DFT results

compound; space group; theory; magnetic moment per atom [μB/atom]; observed
Li3NiFe4O8; P1, No. 1; r2SCAN+U; 0.00; -
Ba2NH (barium nitride hydride); R-3m, No. 166; r2SCANh; 0.00; -
BaCa2O3; P-3m1, No. 164; DFT-r2SCAN; 0.00; -
A-site-ordered perovskite YCu3Mn4O12; -; r2SCAN+U; 0.50; saturation moment per atom 0.47 μB (distorted perovskite, NaMn7O12 type, 4.2 K, magnetisation isotherms)
Fe7Si4O16; P2_1/c, No. 14; r2SCAN+U; 0.00; -
ordered In0.25Ga0.75Te; I422, No. 97; DFT-r2SCAN; 0.00; -
ordered Cd0.2Zn0.8Se; I-4, No. 82; DFT-r2SCAN; 0.00; -
C15 LaNi2; Fd-3m; DFT-r2SCAN; 0.00; -